At the r²SCAN level, Y3S4 (space group P63/m) shows an elongation of the equilibrium crystal habit of 1.03, a flatness of the crystal's equilibrium form of 1, an area fraction of the dominant facet family in the Wulff shape of 35 %, an average surface energy of the equilibrium crystal shape of 0.65 J/m², an E_f of a 5 nm nanoparticle of -2.137 eV per atom and a sphericity (Wulff construction) of 0.95.
According to r²SCAN, CdAs2O6 (space group P-31m) has an elongation of the equilibrium crystal habit of 1, a flatness of the crystal's equilibrium form of 1.27, an average surface energy of the equilibrium crystal shape of 0.93 J/m², an E_f of a 5 nm nanoparticle of -1.324 eV per atom, a sphericity (Wulff construction) of 0.92 and a {0001} Wulff area fraction of 0.1 %.
At the r²SCAN level, Co5Al6 (space group Immm) shows an elongation of the equilibrium crystal habit of 1.1, a flatness of the crystal's equilibrium form of 1.06, an average surface energy of the equilibrium crystal shape of 2.265 J/m² and an E_f of a 5 nm nanoparticle of -0.244 eV per atom.
At the r²SCAN level, Hf2Nb3Si4 (space group P21/c) shows an elongation of the equilibrium crystal habit of 1.01, a flatness of the crystal's equilibrium form of 1.11, an area fraction of the dominant facet family in the Wulff shape of 18 %, an average surface energy of the equilibrium crystal shape of 2.232 J/m², an E_f of a 5 nm nanoparticle of -0.576 eV per atom and a sphericity (Wulff construction) of 0.95.
According to r²SCAN, Ba3Ir2O7 (space group I4/mmm) has an elongation of the equilibrium crystal habit of 1, an area fraction of the dominant facet family in the Wulff shape of 46 % and an average surface energy of the equilibrium crystal shape of 0.64 J/m².
According to r²SCAN, Sc3In2Te6 (space group C2/m) has an elongation of the equilibrium crystal habit of 1.04, a flatness of the crystal's equilibrium form of 2.608, an area fraction of the dominant facet family in the Wulff shape of 52 %, an average surface energy of the equilibrium crystal shape of 0.22 J/m², an E_f of a 5 nm nanoparticle of -1.002 eV per atom and a sphericity (Wulff construction) of 0.76.
According to r²SCAN, DyGaAl (space group P-6m2) has an elongation of the equilibrium crystal habit of 1, a flatness of the crystal's equilibrium form of 1.076, an area fraction of the dominant facet family in the Wulff shape of 55 %, an average surface energy of the equilibrium crystal shape of 1.25 J/m², an E_f of a 5 nm nanoparticle of -0.463 eV per atom and a sphericity (Wulff construction) of 0.96.
At the r2SCAN+rVV10 level, orthorhombic inverse perovskite Sr3SiO shows an elongation of the equilibrium crystal habit of 1.01, a flatness of the crystal's equilibrium form of 1.04, an area fraction of the dominant facet family in the Wulff shape of 59 %, an average surface energy of the equilibrium crystal shape of 0.80 J/m², an E_f of a 5 nm nanoparticle of -1.362 eV per atom and a sphericity (Wulff construction) of 0.914.
According to r²SCAN, MgZr3Tc2 (space group P4/mmm) has an elongation of the equilibrium crystal habit of 1, a flatness of the crystal's equilibrium form of 1.71, an area fraction of the dominant facet family in the Wulff shape of 38.1 %, an average surface energy of the equilibrium crystal shape of 1.61 J/m², an E_f of a 5 nm nanoparticle of -0.035 eV per atom and a sphericity (Wulff construction) of 0.89.
According to r²SCAN, Sr3Nb2O7 (space group I4/mmm) has an elongation of the equilibrium crystal habit of 1, a flatness of the crystal's equilibrium form of 1.15, an area fraction of the dominant facet family in the Wulff shape of 29 %, an average surface energy of the equilibrium crystal shape of 1.05 J/m², an E_f of a 5 nm nanoparticle of -2.951 eV per atom and a sphericity (Wulff construction) of 0.92.
At the r2SCAN+rVV10 level, Sc4As3S (space group Cmmm) shows an elongation of the equilibrium crystal habit of 1.05, a flatness of the crystal's equilibrium form of 1.001, an average surface energy of the equilibrium crystal shape of 0.87 J/m², an E_f of a 5 nm nanoparticle of -1.615 eV per atom and a sphericity (Wulff construction) of 0.81.
At the r2SCAN+rVV10 level, ScZr2Sb (space group Cmcm) shows an elongation of the equilibrium crystal habit of 1.01, a flatness of the crystal's equilibrium form of 1.36, an area fraction of the dominant facet family in the Wulff shape of 40 %, an average surface energy of the equilibrium crystal shape of 1.428 J/m², an E_f of a 5 nm nanoparticle of -0.370 eV per atom and a sphericity (Wulff construction) of 0.91.
At the r²SCAN level, ScNi (space group Pm-3m) shows an elongation of the equilibrium crystal habit of 1, a flatness of the crystal's equilibrium form of 1, an average surface energy of the equilibrium crystal shape of 1.49 J/m², an E_f of a 5 nm nanoparticle of -0.280 eV per atom and a sphericity (Wulff construction) of 0.94.
According to r2SCAN+rVV10, defect chalcopyrite HgGa2Se4 (space group I-4) has an elongation of the equilibrium crystal habit of 1.064, a flatness of the crystal's equilibrium form of 1, an area fraction of the dominant facet family in the Wulff shape of 48 %, an average surface energy of the equilibrium crystal shape of 0.56 J/m², an E_f of a 5 nm nanoparticle of -0.483 eV per atom and a sphericity (Wulff construction) of 0.95.
At the r²SCAN level, Ti8N5 (space group P-4m2) shows an elongation of the equilibrium crystal habit of 1.02, a flatness of the crystal's equilibrium form of 1, an area fraction of the dominant facet family in the Wulff shape of 65 %, an average surface energy of the equilibrium crystal shape of 1.83 J/m² and an E_f of a 5 nm nanoparticle of -1.395 eV per atom.
According to r²SCAN, BaPtGe (space group P213) has an elongation of the equilibrium crystal habit of 1, a flatness of the crystal's equilibrium form of 1, an average surface energy of the equilibrium crystal shape of 0.86 J/m², an E_f of a 5 nm nanoparticle of -0.845 eV per atom and a sphericity (Wulff construction) of 0.95.
At the r²SCAN level, VCrGeC (space group P-3m1) shows an elongation of the equilibrium crystal habit of 1.17, a flatness of the crystal's equilibrium form of 1, an area fraction of the dominant facet family in the Wulff shape of 36 %, an average surface energy of the equilibrium crystal shape of 1.88 J/m², an E_f of a 5 nm nanoparticle of -0.117 eV per atom and a sphericity (Wulff construction) of 0.93.
According to r²SCAN, Hf4Co4Ge7 (space group I4/mmm) has an elongation of the equilibrium crystal habit of 1, a flatness of the crystal's equilibrium form of 1.01, an area fraction of the dominant facet family in the Wulff shape of 28.1 %, an average surface energy of the equilibrium crystal shape of 1.76 J/m², an E_f of a 5 nm nanoparticle of -0.289 eV per atom and a sphericity (Wulff construction) of 0.97.
At the r²SCAN level, MgTaN2 (space group I41/amd) shows an elongation of the equilibrium crystal habit of 1, a flatness of the crystal's equilibrium form of 1.1, an area fraction of the dominant facet family in the Wulff shape of 60.3 %, an average surface energy of the equilibrium crystal shape of 1.43 J/m², an E_f of a 5 nm nanoparticle of -1.157 eV per atom and a sphericity (Wulff construction) of 0.81.
According to r2SCAN+rVV10, LaAuGe (space group P63mc) has an elongation of the equilibrium crystal habit of 1, a flatness of the crystal's equilibrium form of 1.157, an average surface energy of the equilibrium crystal shape of 1.26 J/m², an E_f of a 5 nm nanoparticle of -0.737 eV per atom and a sphericity (Wulff construction) of 0.94.
At the r²SCAN level, Hf3AlO (space group Cmcm) shows an elongation of the equilibrium crystal habit of 1.07, a flatness of the crystal's equilibrium form of 1.13, an area fraction of the dominant facet family in the Wulff shape of 29 %, an average surface energy of the equilibrium crystal shape of 1.839 J/m², an E_f of a 5 nm nanoparticle of -1.069 eV per atom and a sphericity (Wulff construction) of 0.94.
According to r²SCAN, CaIrO3 (space group Cmcm) has an elongation of the equilibrium crystal habit of 1.12, a flatness of the crystal's equilibrium form of 1.1, an average surface energy of the equilibrium crystal shape of 1.384 J/m² and an E_f of a 5 nm nanoparticle of -1.767 eV per atom.
According to r²SCAN, FeNi4 (space group I4/m) has an elongation of the equilibrium crystal habit of 1, a flatness of the crystal's equilibrium form of 1.002, an average surface energy of the equilibrium crystal shape of 2.27 J/m², an E_f of a 5 nm nanoparticle of 0.136 eV per atom and a sphericity (Wulff construction) of 0.93.
According to r²SCAN, HfNb6Mo2 (space group C2/m) has an elongation of the equilibrium crystal habit of 1, a flatness of the crystal's equilibrium form of 1, an area fraction of the dominant facet family in the Wulff shape of 22 %, an average surface energy of the equilibrium crystal shape of 2.39 J/m², an E_f of a 5 nm nanoparticle of 0.281 eV per atom and a sphericity (Wulff construction) of 0.95.